Simulation summary

| compound | case | theory | remark | segregation energy relative to the film center (negative if favorable) [eV per La] |
|---|---|---|---|---|
| freestanding ZrO2 membrane with (100) faces and 6 cation layers, derived from the polar oIII polymorph (Pca2_1) | polar axis c, 1×2 cell, bare, 1 La for Zr and 1 F for O per 51 Å² cell, dopants in the outermost cation layer | r2SCAN+rVV10 | this method missed its lab check; the doped film is only metastable | -2.095 |